Calculated properties

compound  case  theory  remark  result
hydroxylated α-quartz SiO2(0001) surface with a geminal silanol density of 9.7 OH/nm²  etch step (*O)SiF3 + HCl(g) → *OH + SiClF3(g) (HCl breaking the last Si-O back bond; once the site has reacted with 1 HF), A = 1.44 nm² per surface cell  ωB97M-V//r2SCAN+rVV10 with a CCSD(T) cluster correction  not checked against measurements  adsorption energy before reaction (negative if bound) -0.20 eV; reaction energy (from the separated reactants to the separated products) 0.38 eV; reaction energy (from the separated reactants to the adsorbed products, before desorption) -0.04 eV; desorption energy of the gaseous product 0.42 eV
bare amorphous InGaZnO4  reaction Ta(NMe2)5 → Ta(NMe2)4* + NMe2* (dissociative adsorption), lateral cell area of 1.16 nm²  rev-vdW-DF2//r2SCAN+rVV10  not checked against measurements; one patch of a glass that a learned potential made  adsorption energy before reaction (negative if bound) -2.43 eV
Cl-covered Si(001)-2×1  reaction SiH4(g) + Cl* → H* + SiH3Cl(g) (exchange with a surface group; the two bonds swap partners) at a surface Ge atom next to Si, 2.36 nm² cell  ωB97M-V//r2SCAN+rVV10 with a CCSD(T) cluster correction  not checked against measurements  adsorption energy before reaction (negative if bound) -0.16 eV
clean Si(001)-2×1 at an in-plane strain of −3.0%  reaction SiH2Cl2(g) → SiH2Cl* + Cl* (dissociative adsorption; the two halves go to the two atoms of one dimer) at whichever two nearby dimer atoms give the lowest path (bare Si and bare Si), lateral cell area of 2.22 nm²  r2SCAN+rVV10  not checked against measurements  adsorption energy before reaction (negative if bound) -0.46 eV; reaction energy (from the separated reactants to the product) -2.28 eV
4H-SiC (11-20) surface with the remaining sites H-covered  reaction SiF4(g) → SiF3* + F* (dissociative adsorption; SiF3 goes to the C atom and F to the Si atom) at two bonded surface atoms (bare Si and bare C), lateral cell area of 1.07 nm²  HSE06-D3(BJ)//r2SCAN+rVV10  not checked against measurements  adsorption energy before reaction (negative if bound) -0.39 eV; reaction energy (from the separated reactants to the product) -2.86 eV
unpassivated W(110) surface  reaction EtSH → SEt* + H* (dissociative adsorption), lateral cell area of 1.13 nm²  RPBE//r2SCAN+rVV10  not checked against measurements  adsorption energy before reaction (negative if bound) -0.89 eV; reaction energy (from the separated reactants to the product) -2.38 eV
otherwise H-terminated Ge(001)-(2×1)  reaction SiCl4(g) → SiCl3* + Cl* (dissociative adsorption) at the two atoms of one dimer (bare Ge and bare Ge), lateral cell area of 2.56 nm²  RPBE//r2SCAN+rVV10  not checked against measurements  adsorption energy before reaction (negative if bound) 0.29 eV; reaction energy (from the separated reactants to the product) -0.71 eV
adsorbate-free Y2O3(111) (bixbyite)  ligand transfer O* + Hacac → O-H* + acac*, which hands acac to a top Y atom (originally bonded to 5 O), A = 1.94 nm² per surface cell  RPBE//r2SCAN+rVV10  not checked against measurements  adsorption energy before reaction (negative if bound) -0.09 eV; reaction energy (from the separated reactants to the product) -1.01 eV; reaction energy (from the separated reactants to the product, in the surface's lowest form found) -1.63 eV
(0001) surface of β-Si3N4 covered by 6.0 NH2 and 6.0 NH per nm²  reaction N-SiH2Cl* + H → N-SiHCl* + H2 (hydrogen abstraction by a radical; following N-H* + SiH2Cl2 → N-SiH2Cl* + HCl; the grafted Si is bonded to one NH of the surface), lateral cell area of 1.50 nm²  r2SCAN+rVV10  not checked against measurements  adsorption energy before reaction (negative if bound) -0.11 eV; reaction energy (from the separated reactants to the separated products) -0.65 eV; reaction energy (from the separated reactants to the adsorbed products, before desorption) -0.69 eV; desorption energy of the gaseous product 0.05 eV
clean Si(001)-2×1, with one Ga atom in the nearest like top site that isn't bonded to the site  reaction SiH3CH3(g) → SiH2CH3* + H* (dissociative adsorption) at the two atoms of one dimer (bare Si and bare Si), 2.36 nm² cell  RPBE//r2SCAN+rVV10  not checked against measurements  adsorption energy before reaction (negative if bound) -0.01 eV; reaction energy (from the separated reactants to the product) -1.64 eV
bare silicon (001) wafer surface, 2×1 reconstructed  reaction PH3(g) → PH2* + H* (dissociative adsorption; PH2 goes to the Si atom and H to the P atom) at the two atoms of one dimer (bare Si and bare P), lateral cell area of 2.36 nm²  RPBE//r2SCAN+rVV10  not checked against measurements; the adsorbed state is at another site  adsorption energy before reaction (negative if bound) -0.65 eV
hydroxylated monoclinic HfO2(-111), with 2.3 terminal OH and 2.3 bridging OH per nm²  reaction O-H* + AlMe2(OiPr) → O-AlMe(OiPr)* + CH4 (first ligand exchange), 1.31 nm² cell  rev-vdW-DF2//r2SCAN+rVV10  not checked against measurements  adsorption energy before reaction (negative if bound) -2.83 eV; reaction energy (from the separated reactants to the separated products) -3.84 eV; reaction energy (from the separated reactants to the separated products, at the best site found) -3.94 eV; reaction energy (from the separated reactants to the adsorbed products, before desorption) -4.10 eV; desorption energy of the gaseous product 0.25 eV
MgF2(110)  ligand transfer F* + BCl3 → Cl* + BFCl2, which hands Cl to a top Mg atom (originally bonded to 5 F), A = 1.58 nm² per surface cell  r2SCAN+rVV10  not checked against measurements  adsorption energy before reaction (negative if bound) -0.84 eV
(0001) surface of fluorinated α-Al2O3, 15.3 F atoms/nm²  ligand transfer F* + Hacac → acac* + HF, which hands acac to a top Al atom (originally bonded to 3 O and 3 F), A = 1.37 nm² per surface cell  r2SCAN+rVV10  not checked against measurements  adsorption energy before reaction (negative if bound) -0.48 eV; reaction energy (from the separated reactants to the separated products, in the surface's lowest form found) 1.63 eV
unpassivated Rh(111) surface  reaction N2H4 → NH2* + NH2* (dissociative adsorption), lateral cell area of 0.99 nm²  r2SCAN+rVV10  not checked against measurements; r2SCAN+rVV10's magnetism here may be an artefact  adsorption energy before reaction (negative if bound) -1.72 eV; reaction energy (from the separated reactants to the product) -3.10 eV
unpassivated Co(0001) surface  reaction Mo(CO)6 → Mo(CO)5* + CO* (dissociative adsorption), lateral cell area of 0.84 nm²  RPBE//r2SCAN+rVV10  not checked against measurements  adsorption energy before reaction (negative if bound) -0.19 eV; reaction energy (from the separated reactants to the product) -0.32 eV